Calculations on a top Sc atom (originally bonded to 5 F) carrying 1 CH3CN on (100) ScF₃ at the fivefold site (1.62 nm² supercell) with r²SCAN+rVV10 (remark: includes a rearrangement of the surface) yield a Bader charge of the Sc atom of 2.28 e, a total Bader charge of the ligands of 0.09 e, an outward displacement of the Sc atom of 0.06 Å, a length of the Sc atom's shortest bond to the surface of 1.98 Å and a number of the Sc atom's remaining bonds to the surface of 5.